| formula | space group | case | functional | remark | result |
|---|---|---|---|---|---|
| hexagonal Mg₃Ir | P6₃/mmc | (0001)-plane biaxial strain: +1.5% | PET-OMat-S (machine-learned potential) | - | total energy per atom referenced to zero strain 4.238 meV per atom; mean in-plane stress σ_∥ (positive = tensile) 2.340 GPa |
| tetragonal CdZn₄S₅ | I4̄m2 | (110) biaxial strain, ε_∥ = +3%, ε_⊥ = 0 | Stillinger-Weber (force field) | - | total energy per atom referenced to zero strain 17.14 meV per atom; mean in-plane stress σ_∥ (positive = tensile) 4.261 GPa |
| rhombohedral Pb₂TeS | R3̄m | [112̄0] axis strained uniaxially by +2% | DFT (LDA) | - | total energy per atom referenced to zero strain 1.967 meV per atom; σ_uniaxial (tensile > 0) 1.141 GPa |
| trigonal NiCo₅Pd₂ | P3m1 | (0001)-plane biaxial strain: -1.5% | MACE-MPA-0 (machine-learned potential) | - | total energy per atom referenced to zero strain 7.035 meV per atom; mean in-plane stress σ_∥ (positive = tensile) -6.347 GPa |
| β-Ge₃N₄ | P6₃/m | [0001] axis strained uniaxially by +0.8% | DFT-PBE | - | total energy per atom referenced to zero strain 0.837 meV per atom; σ_uniaxial (tensile > 0) 2.770 GPa |
| BiSbS3 | C2 | +1.2% biaxial strain in the (100) plane | CHGNet 0.3.0 (machine-learned potential) | doubtful: it relaxed to a cell whose proportions differ from the given one's by over 8% | total energy per atom referenced to zero strain 0.896 meV per atom; mean in-plane stress σ_∥ (positive = tensile) 0.199 GPa |
| α-Cr₂O₃ | - | (112̄0)-plane biaxial strain: -0.5% | rigid-ion Morse (force field) | - | total energy per atom referenced to zero strain 0.609 meV per atom; mean in-plane stress σ_∥ (positive = tensile) -2.009 GPa |
| SiO2 | C2 | -3% uniaxial strain along [010], other dimensions held | MACE-MPA-0+D3(BJ) (machine-learned potential) | - | total energy per atom referenced to zero strain 4.474 meV per atom; σ_uniaxial (tensile > 0) -2.743 GPa |
| tetragonal Sr₂TiRuO₆ | P4/mmm | [100] axis strained uniaxially by +3% | SevenNet-l3i5 (machine-learned potential) | - | total energy per atom referenced to zero strain 6.591 meV per atom; σ_uniaxial (tensile > 0) 5.685 GPa |
| hexagonal Ba₃ZrRu₂O₉ | P6₃/mmc | (0001)-plane biaxial strain: -2.4% | PET-OMAD-S (machine-learned potential) | - | total energy per atom referenced to zero strain 12.67 meV per atom; mean in-plane stress σ_∥ (positive = tensile) -6.418 GPa |
| TiO2 | P3221 | +1.6% biaxial strain in the (0001) plane, other dimensions held | rev-vdW-DF2 | - | total energy per atom referenced to zero strain 16.54 meV per atom; mean in-plane stress σ_∥ (positive = tensile) 2.397 GPa |
| WTaGeSi3 | P4mm | +2.25% shear strain between [100] and [001] | PET-OMat-S (machine-learned potential) | - | total energy per atom referenced to zero strain 3.676 meV per atom; shear stress σ_s 3.566 GPa |
| delafossite LaCuO2 | R-3m | -0.75% biaxial strain in the (0001) plane | DFT-r2SCAN | - | total energy per atom referenced to zero strain 1.097 meV per atom; mean in-plane stress σ_∥ (positive = tensile) -1.305 GPa |
| monoclinic Bi₃SbPO₄Cl | Cm | (001)-plane biaxial strain: -1.2% | CHGNet 0.3.0 (machine-learned potential) | - | total energy per atom referenced to zero strain 1.167 meV per atom; mean in-plane stress σ_∥ (positive = tensile) -0.749 GPa |
| WMoN2 | P3m1 | +0.75% biaxial strain in the (0001) plane | PET-OMat-S (machine-learned potential) | - | total energy per atom referenced to zero strain 1.854 meV per atom; mean in-plane stress σ_∥ (positive = tensile) 3.819 GPa |
| trigonal Li₂F | P3̄m1 | +1.6% strain along the [112̄0] axis, no transverse cell relaxation | DFT-PBEsol | - | total energy per atom referenced to zero strain 0.296 meV per atom; σ_uniaxial (tensile > 0) 1.173 GPa |
| hexagonal W₂Mo₃N₅ | P6̄m2 | (0001)-plane biaxial strain: -0.8% | PET-MAD-S 1.6 (machine-learned potential) | - | total energy per atom referenced to zero strain 2.142 meV per atom; mean in-plane stress σ_∥ (positive = tensile) -4.343 GPa |
| orthorhombic Hf₃ZrO₈ | Pmm2 | (100)-plane biaxial strain: -2.4% | DFT-PBE | - | total energy per atom referenced to zero strain 12.25 meV per atom; mean in-plane stress σ_∥ (positive = tensile) -7.349 GPa |
| CuPt-ordered InGaAs₂ | - | (0001)-plane biaxial strain: -1% | DFT-PBEsol | - | total energy per atom referenced to zero strain 2.369 meV per atom; mean in-plane stress σ_∥ (positive = tensile) -1.368 GPa |
| In3Al3P4As2 | Cm | +1.6% biaxial strain in the (010) plane | PET-OMat-S+D3(BJ) (machine-learned potential) | - | total energy per atom referenced to zero strain 5.227 meV per atom; mean in-plane stress σ_∥ (positive = tensile) 2.185 GPa |
| InGaSSe | - | sheet, +4.8% uniaxial strain in its plane, at right angles to a shortest lattice vector | MACE-MPA-0 (machine-learned potential) | - | total energy per atom referenced to zero strain 11.73 meV per atom; σ_2D (uniaxial, tensile positive) 2.348 N/m |
| orthorhombic FeNiB₂ | Amm2 | (001)-plane biaxial strain: +0.5% | PET-OMat-S (machine-learned potential) | - | total energy per atom referenced to zero strain 0.538 meV per atom; mean in-plane stress σ_∥ (positive = tensile) 2.103 GPa |
| orthorhombic WTiO₄ | Cmmm | [100] axis strained uniaxially by +3.6% | CHGNet 0.3.0 (machine-learned potential) | doubtful: it relaxed to a cell whose proportions differ from the given one's by over 8% | total energy per atom referenced to zero strain 4.384 meV per atom; σ_uniaxial (tensile > 0) 5.449 GPa |
| rhombohedral MoS₂ | - | (0001)-plane biaxial strain: -0.75% | DFT (LDA) | - | total energy per atom referenced to zero strain 1.810 meV per atom; mean in-plane stress σ_∥ (positive = tensile) -2.302 GPa |